DFT results

Crystal & Symmetry & Functional & Theoretical band-gap energy [eV] \\
\hline
LiCl·H2O & Cmcm & r2SCAN & 6.2 \\
tetragonal ordered Ba$_{0.5}$Sr$_{0.5}$HfO$_3$ & I$\bar{4}$2m, #121 & HSE06 & 5.5 \\
Ba$_2$BiSbO$_6$ & R$\bar{3}$ & r2SCAN & 2.3 \\
CsAuF6 & F-43m & DD-r2SCANH with spin-orbit coupling & 8.6 \\
ScZrNi$_2$Pb$_2$ intermetallic & P2$_1$/m & r2SCAN & 0.0 \\
lanthanum hafnium selenide La$_2$HfSe$_5$ & Pnma & r2SCAN & 1.1 \\
KGeIO6 & P312 & HSE06 & 4.6 \\
YSbF8 & P-1 & r2SCAN+rVV10 & 3.4 \\